Simulation summary

Compound & Space group & System & Theory & Remark & Result & observed \\
\hline
Ni3In & Pm-3m & -1% uniaxial strain along [110] & r²SCAN & - & density of electronic states g(E) within roughly 0.2 eV on either side of the Fermi level 0.689 states/eV per atom; Fermi velocity averaged over the Fermi surface 2.963 10⁵ m/s; spin polarization near the Fermi level -64.17 %; max. atomic spin moment m_s 0.359 Bohr magnetons; strain energy 0.834 meV/atom; applied uniaxial stress (σ > 0 for tension) -2.172 GPa & - \\
Rb₂YScSe₄ & P2/m & - & evGW@r²SCAN & - & computed minimum direct band gap 3.818 eV & - \\
KAgNaIrH6 & F-43m & - & LDA & - & direction-averaged hole mass m_h (harmonic mean) 1.323 m₀; highest Γ-point phonon frequency of the simulation cell 2225 1/cm & - \\
BeAg₂GeTe₃Se & P1 & +3% biaxial strain in the (001) plane & r²SCAN & - & strain energy 7.257 meV/atom; average in-plane normal stress (+ tensile, − compressive) 1.376 GPa & - \\
Sr₂SH₂ & I4/mmm & - & r²SCAN & - & crystal density 3.666 g/cm3; avg. NN distance r_NN 2.586 Å; a-axis lattice constant 3.855 Å; cell length c 12.76 Å; mean distance d_avg of the 20 nearest atoms from the S site 3.550 Å & - \\
Sr₃CaCu₂ & P4/mmm & - & BEEF-vdW & - & atomic volume 34.6 Å^3/atom & - \\
rock-salt TiC & Fm-3m & +1.5% uniaxial strain along [110] & r²SCAN & - & crystal density 4.864 g/cm3; avg. NN distance r_NN 2.158 Å; distance from titanium to the closest atom in its first coordination shell 2.158 Å; longest Ti bond length in the first coordination shell 2.177 Å; average lateral strain -0.313 % & unstrained TiC (cubic, Fm-3m): density 4.938 g/cm³ \\
Hf₂TiN₂ & R3m & - & r²SCAN & - & crystal density 10.96 g/cm3; avg. NN distance r_NN 2.191 Å; a-axis lattice constant 3.138 Å; cell length c 23.08 Å; mean distance d_avg of the 6 nearest atoms from the Ti site 2.222 Å & - \\
MgInGaTe4 & I-4 & - & r²SCAN & - & formation energy per atom -0.62 eV per atom & - \\
AlB3P2As2 & Cmm2 & on the lattice of AlB3P2Sb2 & r²SCAN & - & avg. NN distance r_NN 2.191 Å; mean distance d_avg of the 4 nearest atoms from the As site 2.268 Å & - \\
YScInN₃ & P3m1 & - & r²SCAN & - & a-axis lattice constant 3.340 Å; cell length c 8.019 Å; crystal density 6.232 g/cm3; avg. NN distance r_NN 2.323 Å; distance from indium to the closest atom in its first coordination shell 2.339 Å; longest In bond length in the first coordination shell 2.365 Å & - \\
Mg₂ZnCd₂O₅ & Imm2 & - & r²SCAN+rVV10 & - & atomic volume 13.3 Å^3/atom & - \\
Cs₂RbWCl₆ & Fm3̄m & - & r²SCAN & - & formation energy per atom -1.61 eV per atom & - \\
TiRuRhGe & F4̄3m & - & PBEsol & - & formation energy per atom -0.66 eV per atom & - \\
Hg₂GeTe₄ & I4̄ & - & rev-vdW-DF2 & without LO-TO splitting & maximum zone-center phonon frequency (no LO-TO splitting) 211 1/cm & - \\
Li2InGaTe4 & I-4 & at 8 GPa & r²SCAN & - & minimum optical phonon frequency ω_min at the Γ point (imaginary modes negative) 25.82 1/cm & - \\